Computed values

Mn(SeO3)2 in #14, temperature: 300, grain: 50, mass of: O, mass: 32.0 by Boltzmann equation in the hybrid HSE06, with O's mass set to 32 (remark: without scattering by spins) -> ⟨κ_l⟩ (300 K, BTE, HSE06, one element assigned a different mass) 8.12 W/m·K, phonon thermal conductivity κ_ph in the best heat-conducting direction at room temperature from HSE06 Boltzmann transport, with the mass of one atomic species altered 11.31 W/m·K, lattice thermal conductivity along the least conductive direction at room temperature (BTE, HSE06, atomic mass of one element changed) 5.11 W/m·K, lattice thermal conductivity anisotropy ratio κ_max/κ_min at room temperature (BTE, HSE06, one element's mass changed) 2.21, HSE06-BTE mean phonon thermal conductivity κ_ph at room temperature with no isotope disorder and the mass of one element substituted 8.18 W/m·K, a-axis lattice thermal conductivity at room temperature (BTE, HSE06, atomic mass of one element modified) 11.30 W/m·K
BiZn2VO6 in P-1 by r2SCAN -> mass per unit volume 6.22 g/cm^3, energy above the convex hull of competing phases 3 meV per atom, cohesive energy 4.62 eV/atom
Rb2Zn3SiP4 in #72 by G0W0 with spin-orbit coupling -> calculated E_gap 1.83 eV
CaMgBi in #139 by r2SCAN+rVV10 -> E_form -0.73 eV/atom
La3Cu2 in #12 by r2SCAN -> E_form -0.11 eV/atom
orthorhombic Ta3N5 by r2SCAN -> mass per unit volume 9.95 g/cm^3, energy above the convex hull of competing phases -114 meV per atom, cohesive energy 7.25 eV/atom; vs expt.: density 9.85 g/cm³
Nb2PtTe6 in #12, (20-1) face by r2SCAN+D4 -> work function 4.74 eV
Fe15GaGe4 in R-3m by r2SCAN -> net spin moment 1.81 μ_B/atom
Cu2SeCl in #122 by HSE06 -> maximum magnetic moment on an individual atom 0.27 Bohr magnetons, magnetic polarization J 0.14 T
Ba2Cu2ThTe5 in #12 by r2SCAN+rVV10 -> mass per unit volume 6.69 g/cm^3, energy above the convex hull of competing phases -9 meV per atom, cohesive energy 4.48 eV/atom
ordered CuIn0.5Ga0.5S2 in #82 by r2SCAN -> r2SCAN Boltzmann-transport lattice thermal conductivity κ_l along the best-conducting direction at room temperature 8.14 W/m·K
CaBi2Se4 in R-3m by strained cells' levels (r2SCAN, without spin-orbit coupling) -> conduction-band deformation potential 3.6 eV
Y3AlSe6 in #36 by HSE06 -> calculated lowest direct bandgap 2.62 eV
SrPtIn4 in #63 by r2SCAN -> bulk elastic modulus 61 GPa
Sc4O in Cmm2 by r2SCAN -> net spin moment 0.00 μ_B/atom
PbSb2O6-type SrSb2O6 by HSE06 -> E_form -1.93 eV/atom
K2ZnO2 in Ibam by HSE06 -> net spin moment 0.00 μ_B/atom
GeSi3Te4 in R3m by HSE06 -> calculated lowest direct bandgap 0.31 eV
Gd6NiTe2 in P-62m by HSE06 -> calculated E_gap 0.00 eV
Ni4SnSb12 in Im-3 by r2SCAN -> degree of current spin polarization (negative when minority-spin dominated) 0.00 %, minimum directional plasma frequency 3.85 eV, maximum plasma frequency over all directions 3.85 eV, ρ × λ 17.3 10⁻¹⁶ Ω m², resistivity–mean free path product along the most favorable axis 17.3 10⁻¹⁶ Ω m², ρ_0λ along the worst transport axis 17.3 10⁻¹⁶ Ω m²
MgGa2SnN4 in #31 by HSE06 -> calculated lowest direct bandgap 2.57 eV, calculated E_g (with SOC) 2.57 eV
BaPtIn2 in #63 by the Boltzmann equation for a metal (r2SCAN, scaled by Ziman's formula, with PBEsol's spin-orbit correction) -> phonon-limited resistivity at 77 K from the Ziman formula (r2SCAN, including any spin-orbit correction) 7.21 micro-ohm cm
CuCrF6 in #148 by r2SCAN -> V/N 11.1 Å^3/atom
ordered HgSe0.75S0.25 in #31 by r2SCAN -> G-modulus 13 GPa, Young's modulus E 37 GPa